## wolframite-type MgWO4, [100]–[010] shear strain: +2.25%
HSEsol results
calculated Eg: 4.79 eV
expt.: unstrained MgWO4 (wolframite, P2/c): band gap 4.06 eV (direct, optical absorption)